{"formula": "elementary step SiH3* + * → SiH2* + H* on Mo(111)", "xc": "rev-vdW-DF2", "remark": "this method missed its lab check", "activation energy from the adsorbed reactant [eV]": 0.26}
{"formula": "wurtzite zinc oxide", "sg": "P63mc", "case": "copper substituting for zinc adjacent to a zinc-site vacancy, charge -2, spin 1/2, about Cs symmetry, nucleus: Zn with 4 O at 1.88 to 2.01 Å, 3.16 Å from the atom with the most spin, mean of 2 alike", "xc": "HSE06", "remark": "the isotropic part lacks core polarization", "⁶⁷Zn HFC tensor eigenvalue of least magnitude [MHz]": -2.75, "middle ⁶⁷Zn A-tensor principal value (ordered by magnitude) [MHz]": -2.89, "largest-magnitude principal value of the ⁶⁷Zn hyperfine tensor [MHz]": -3.94}
{"formula": "rock-salt LuS", "sg": "Fm-3m", "case": "averaged over orientations, single crystal with fully diffuse surfaces", "xc": "r2SCAN + a Boltzmann size-effect model", "remark": "not checked against measurements; its bulk resistivity comes from a calculation that missed its lab check; the phonons aren't converged", "resistivity of a 5 nm wide square wire at 295 K [μΩ-cm]": 44.2, "resistivity of a 10 nm wide square wire at 295 K [μΩ-cm]": 34.6, "resistivity of a 20 nm wide square wire at 295 K [μΩ-cm]": 30.2, "resistivity of a 50 nm wide square wire at 295 K [μΩ-cm]": 27.7}
{"formula": "pristine Cu(111)", "case": "reaction SiH3(NSi2H6) → SiH3* + NSi2H6*, 0.88 nm² cell, gas at 10 Pa", "xc": "transition-state theory on optB88-vdW//r2SCAN+rVV10", "remark": "r2SCAN+rVV10 missed its lab check on sticking probabilities; with estimated vibrations", "log k (base 10, k in s⁻¹) for the surface reaction from the adsorbed state at 250 °C": 2.8}
{"formula": "the gas-phase protolysis SiH2Cl2 + HCOOH → SiHCl2OCHO + H2", "xc": "transition-state theory with Eckart tunneling on ωB97M-V//ωB97X-D3(BJ)", "remark": "this method missed its lab check on rates", "log10 of the fraction of collisions leading to reaction at 100 °C (high-pressure limit)": -18.1, "log10 of the fraction of collisions leading to reaction at 200 °C (high-pressure limit)": -15.5, "log10 of the fraction of collisions leading to reaction at 300 °C (high-pressure limit)": -13.8, "log10 of the fraction of collisions leading to reaction at 400 °C (high-pressure limit)": -12.6}
{"formula": "initially bare a-InGaZnO4 after replacement of 7.7 O/nm² with Cl (2 Cl per O replaced)", "case": "1.16 nm² cell", "xc": "r2SCAN+rVV10", "remark": "a rebuilt layer, which a real surface needn't reach; one patch of a glass that a learned potential made", "E_vac(modified) − E_vac(unmodified), each relative to the potential deep in the slab [eV]": 1.46}
{"formula": "4H-SiC", "sg": "P63mc", "case": "interstitial C next to interstitial F, 4H polytype, charge -2, spin 1/2, about Cs symmetry, nucleus: C with 4 Si at 1.84 to 1.90 Å, 2.64 Å from the atom with the most spin, mean of 2 alike", "xc": "HSE06", "A(¹³C) principal value (smallest in magnitude) [MHz]": 57.5, "middle principal component of the carbon-13 HFC tensor (ordered by magnitude) [MHz]": 57.9, "largest-magnitude principal value of the ¹³C hyperfine tensor [MHz]": 72.3, "core spin-polarisation contribution to the ¹³C Fermi contact term [MHz]": -3.91}
{"formula": "non-crystalline In–Ga–Zn oxide with [In]:[Ga]:[Zn] = 1:3:2", "case": "In atom (bonded to 6 O at 2.10 to 2.26 Å), defect-free, quenched sample 2", "xc": "r2SCAN with semicore states", "remark": "such values missed their lab check, which had only other elements; a learned potential made the glass", "quadrupole coupling constant C_Q of ¹¹⁵In [MHz]": -172}
{"formula": "gas-phase dissociative electron attachment e⁻ + AlMe2(AsH3) → AlMe(AsH3)⁻ + CH3", "xc": "CCSD(T)//ωB97X-D3(BJ)", "remark": "not checked against measurements", "0 K thermochemical limit for the reaction [eV]": 1.95}
{"formula": "(101) surface of α-cristobalite SiO2 with a single-silanol density of 4.9 nm⁻²", "case": "N atom (in H2HfI2N; bonded to 2 H and Hf; accepting an H bond from O) of the adsorbed product of the step O-HfI3* + NH3 → O-HfI2(NH2)* + HI (earlier: HfI4 binds at O-H and loses I as HI), coverage 0.61 per nm²", "xc": "r2SCAN on r2SCAN+rVV10 geometries", "remark": "the product may have lower forms", "N Bader charge (ground state) [e]": -1.42, "QTAIM charge of N in the presence of the core hole, including the hole's charge [e]": -1.28, "ΔN_Bader of the adsorbate (core-hole state minus ground state, overestimates charge transfer)": 0.15}
{"formula": "ruthenium aluminide", "sg": "Pm-3m", "case": "in shear on (001) along [100], other stresses relaxed", "xc": "r²SCAN", "volumetric strain at a shear strain of 1.4% [%]": 0.0, "volumetric strain at a shear strain of 3.5% [%]": 0.1, "volumetric strain at a shear strain of 7% [%]": 0.3, "volumetric strain at a shear strain of 10.5% [%]": 0.7, "volumetric strain at a shear strain of 14% [%]": 1.3}
{"formula": "OH-terminated amorphous TiO2 (4.1 OH nm⁻²)", "case": "pyridine adsorbed, 1.46 nm² cell", "xc": "transition-state theory on r2SCAN+rVV10", "remark": "not checked against measurements; one patch of a glass that a learned potential made", "molecular desorption activation energy from the local Arrhenius slope at 250 °C [eV]": 1.25, "log10 of the desorption prefactor of the molecularly adsorbed species in s⁻¹ at 250 °C": 17.1, "log10[k_des,mol (s⁻¹)] at 150 °C": 2.1, "log10[k_des,mol (s⁻¹)] at 250 °C": 5.0, "log10[k_des,mol (s⁻¹)] at 350 °C": 6.9, "log10[k_des,mol (s⁻¹)] at 450 °C": 8.3}
{"formula": "La in place of Hf at the 180° domain wall on (110) in polar orthorhombic (Pca21) Hf0.5Zr0.5O2", "case": "with the tetragonal pattern reversed and the polar layers in register, cations ordered in planes that alternate along c, charge -1, defect at (0, 0, 0) of the non-polar parent's cell, one defect per 74 Å² of wall", "xc": "r2SCAN on r2SCAN+rVV10 geometries", "remark": "not checked against measurements; uncorrected for its images' field, which can attract the wall", "abs(ΔE) between the two domains [eV]": 0.002}
{"formula": "CH on N-terminated ε-TaN(10-11)", "xc": "optB88-vdW//rev-vdW-DF2", "remark": "the same calculation in rev-vdW-DF2 missed its lab check", "formation energy ΔE_f with respect to gaseous CH4 and H2 [eV]": 0.18}
{"formula": "TiSi2", "sg": "Fddd", "case": "free-standing 1.24 nm thick (010) film, with a the shortest axis and c the longest, 18 atomic layers, both faces Si-terminated and cut 0.72 Å above the next Ti layer, 300 K, current along [100]", "xc": "r²SCAN", "remark": "not checked against measurements", "ballistic-limit G/W (chemical potential shift Δμ = -0.2 eV) [G₀/nm]": 10.1, "ballistic-limit G/W (chemical potential shift Δμ = -0.1 eV) [G₀/nm]": 9.54, "ballistic-limit G/W (chemical potential shift Δμ = +0.1 eV) [G₀/nm]": 8.56, "ballistic-limit G/W (chemical potential shift Δμ = +0.2 eV) [G₀/nm]": 7.17}
{"formula": "non-crystalline In–Ga–Zn oxide with [In]:[Ga]:[Zn] = 1:4:1", "case": "O atom (bonded to 1 Ga and 2 Zn; 2.63 Å from the defect) at an O vacancy holding one H (charge -1; as H on metal; the missing O was bonded to 1 In and 2 Ga; nearest metals Ga at 1.5 Å, In at 1.6 Å, Ga at 2.3 Å, Ga at 3.3 Å and Zn at 3.6 Å)", "xc": "r²SCAN", "remark": "not checked against measurements; a learned potential made the glass; metals trap two of the electrons, and in HSE06 such forms are almost never as stable as charge +1; without the cell's charged background, about 0.2 eV higher per unit of positive charge; with the core hole its sign may differ", "initial-state O 1s core-level binding energy shift relative to the O average in the defect-free film [eV]": -0.20, "O 1s BE shift (initial state only, same atom, defective minus pristine) [eV]": -0.06}
{"formula": "Ga(NH2)2⁻ formation by electron attachment to gas-phase GaH(NH2)2 with loss of a neutral hydrogen atom", "xc": "CCSD(T)//ωB97X-D3(BJ)", "remark": "not checked against measurements", "0 K thermochemical limit for the reaction [eV]": 2.09}
{"formula": "Ru(dmbd)(CO)3 adsorbed on Ru(10-15)", "case": "dmbd: 2,3-dimethylbutadiene", "xc": "optB88-vdW//rev-vdW-DF2", "remark": "the same calculation in rev-vdW-DF2 missed its lab check", "adsorbate binding energy (negative = attractive) [eV]": -3.84, "ΔE_f [Ru(s), CH4(g), H2O(g), H2(g) reference] [eV]": 7.02}
{"formula": "clean tungsten (110) surface", "case": "ordered monolayer of the sulfonic acid C12H26O3S (R-SO3H → RSO3* + ½ H2, R = dodecyl), 4.72 molecules per nm², 1 per cell", "xc": "rev-vdW-DF2", "remark": "not checked against measurements", "monolayer formation energy per molecule from the uncoated substrate and the vapor (negative values favorable) [eV]": -3.43, "areal reaction energy ΔE/A (uncoated surface and gas as reference, ΔE < 0 favorable) [eV/nm²]": -16.2, "Φ_bare [eV]": 5.07}
{"formula": "aqueous Sn(OH)3-OSn(OH)3 + HF reaction (Sn–O cleavage, SnO2 cluster model)", "case": "4 further explicit waters, etchant at 1 mol/L, a path on which the metal first binds the new group", "xc": "r2SCAN-D4/SMD//B3LYP-D4", "remark": "this method missed its lab check; includes the metal's uptake of water; the metal may hold too few waters; forms with a further bridge, which can be much lower, were left out", "ΔG of the reactant complex vs. separated reactants (25 °C) [kJ/mol]": -119.9, "G(TS1) − G(separated reactants) for Sn–F bond formation with H transfer at 25 °C [kJ/mol]": -78.2, "G_rel of the intermediate after coordination of a new non-water ligand to the metal and before bond cleavage (25 °C, reference: separated reactants) [kJ/mol]": -144.3, "Gibbs free energy of TS2 (Sn–O bond cleavage) relative to the separated reactants at 25 °C [kJ/mol]": -86.7, "relative free energy of the product complex (PC) at 25 °C, with the sum of the isolated reactants set to zero [kJ/mol]": -99.0}
{"formula": "SiO2 on strained Si0.75Ge0.25(110), lattice-matched in-plane to Si", "case": "Si dangling bond (backed by three Si, a centre of the Pb family) near the interface, 0.9 Å into the Si0.75Ge0.25 from interface 1, total charge 0, reaction: Si• + H2 → Si-H + H", "xc": "HSE06 + transition-state theory with a kT/h prefactor", "remark": "one path at one site in one model; the released atom ends up bonded, not free; the products have a lower arrangement; this method missed its lab check", "zero-point-corrected log10 of the reverse reaction rate in s⁻¹ at 125 °C": 5.6, "zero-point-corrected log10 of the reverse reaction rate in s⁻¹ at 400 °C": 8.8}
{"formula": "dissociation of BHBr2 into BHBr and Br in the gas phase", "xc": "CCSD(T)//ωB97X-D3(BJ)", "remark": "not checked against measurements", "bond strength (BDE, 0 K) [eV]": 4.35}
{"formula": "TiN(111), with a full layer of O in the places of the next N, and H on one O in three", "case": "surface Ti atom (bonded to 2 O and 3 N, and to O of the adsorbate; 1.1 Å below the adsorbate-free surface's top heavy atom; one of 3 alike) beside reacted butanal (turned into C4H9O2 (with OH from the slab, on Ti)), coverage 1.08 per nm²", "xc": "PBEsol ΔSCF on r2SCAN+rVV10 geometries", "remark": "its lab check passed, but had no case like this; an idealized termination; its calibration, in a metal, may not carry over; other products may be lower", "Ti 2p3/2 core-electron binding energy (CEBE) from E_F on a scale anchored to one measured line [eV]": 454.98}
{"formula": "Al–N bond scission in aqueous Al(OH)2(H2O)-NHAl(OH)2(H2O), a molecular model of AlN, by H2O with the aid of NH3", "case": "3 further explicit waters, etchant at 1 mol/L, hydrolysis", "xc": "r2SCAN-D4/SMD//B3LYP-D4", "remark": "this method missed its lab check; the metal has fewer neighbors than in many solids, so may react far more easily than its film; the metal may hold too few waters; ωB97M-V's barriers on metals are below measured ones; forms with a further bridge, which can be much lower, were left out", "Gibbs free energy barrier at 25 °C (largest rise from the reactants or any preceding minimum) [kJ/mol]": 46.8, "common logarithm of the transition-state theory (TST) rate per bond per second in 1 molar etchant at 25 °C": 4.6}
{"formula": "gas-phase ion-pair formation e⁻ + Ti(MeCp)Cl3 → Ti(MeCp)Cl2⁺ + Cl⁻ + e⁻", "xc": "B2GP-PLYP-D3(BJ)//ωB97X-D3(BJ)", "remark": "not checked against measurements", "0 K thermochemical limit for the reaction [eV]": 7.71}
{"formula": "non-crystalline In–Ga–Zn oxide with [In]:[Ga]:[Zn] = 2:2:1", "case": "interstitial H (charge 0; as H on metal; nearest metals Zn at 1.7 Å, Ga at 1.9 Å, In at 2.9 Å, Ga at 3.1 Å and In at 3.1 Å)", "xc": "HSE06 on r2SCAN geometries", "remark": "not checked against measurements; a learned potential made the glass; the structure isn't a minimum in HSE06; this form is never the stable one in HSE06", "rms EPR linewidth ΔB_rms (whole pattern, In, Ga and H hyperfine structure) [mT]": 15.6, "standard deviation of the full EPR spectrum due to In, Ga and H hyperfine splittings excluding the largest-contributing nucleus [mT]": 7.7, "fractional spin participation ratio in a supercell of approximately 170 atoms": 0.044}
{"formula": "the aqueous cleavage of the Si-O bond of Si(OSiH3)2(OH)-OSiH3 (a cluster model of SiO2) by water (helped by H2SO4)", "case": "3 further explicit waters, etchant at 1 mol/L, its parts already together, an alternative to the lowest path found, associative path", "xc": "PBE0-D3(BJ)/SMD//B3LYP-D4", "remark": "this method missed its lab check", "Gibbs free energy barrier at 25 °C (largest rise from the reactants or any preceding minimum) [kJ/mol]": 81.4}
{"formula": "a-Si3N4 with 4.3 NH2/nm² and 4.3 NH/nm²", "case": "reaction MoOF4 → MoOF3* + F*, 1.16 nm² cell, gas at 10 Pa", "xc": "transition-state theory on rev-vdW-DF2//r2SCAN+rVV10", "remark": "this method missed its lab check on sticking probabilities; an electron probably moves on adsorption; its edge-sharing tetrahedra may be unusually reactive; one patch of a glass that a learned potential made; the slab has a lower form; with estimated vibrations", "log k (base 10, k in s⁻¹) for the surface reaction from the adsorbed state at 250 °C": 2.5}
{"formula": "MoOCl4 on Si-terminated Mo5Si3(110)", "xc": "detailed balance with unit sticking on optB88-vdW//rev-vdW-DF2", "remark": "the same calculation in rev-vdW-DF2 missed its lab check on binding energies", "log10(k_d/s⁻¹) for desorption at 200 °C": -16.7, "log10(k_d/s⁻¹) for desorption at 300 °C": -10.6, "log10(k_d/s⁻¹) for desorption at 400 °C": -6.3}
{"formula": "first intermediate in the aqueous cleavage of the Sn-N bond of Sn(OH)3-NHSn(OH)3 (a cluster model of the oxidised surface of a nitride of Sn) by HF2⁻", "case": "3 further explicit waters, etchant at 1 mol/L, a path on which the metal first binds the new group; at this point: with the bond whole and a new group other than water on the metal", "xc": "B3LYP-D4/C-PCM", "tin–nitrogen separation along the bond to the leaving group [angstrom]": 2.196, "Sn-F bond length (entering group) [angstrom]": 2.036, "angle between the newly formed bond and the leaving-group bond [degrees]": 172}
{"formula": "Si(100)-(2×1), with one H on each dimer atom, then modified (added HCl: 2.5 per nm²)", "case": "recoil ejection of SiHCl2 from the surface, kick along the outward normal to the group SiHCl2 as a whole, which has 1 Si-Si bond to the surface and whose Si lies 1.08 Å below the highest atom, 1.18 nm² cell at 0 K", "xc": "r2SCAN molecular dynamics", "remark": "this method missed its lab check on differences between elements' cohesive energies; the threshold for a recoil of one of its atoms alone could be quite different", "threshold recoil energy [eV]": 4.20, "threshold recoil energy normalized to the frozen-atom removal energy": 1.45}
{"formula": "CuCl/θ-CuAl2(001) (Al termination, CH3CH(CH2)CH3 precoverage 3.4 nm⁻²)", "case": "1.46 nm² cell", "xc": "rev-vdW-DF2", "remark": "this method missed its lab check on clean surfaces; the surface itself rearranges", "adsorbate binding energy (negative = attractive) [eV]": -3.28}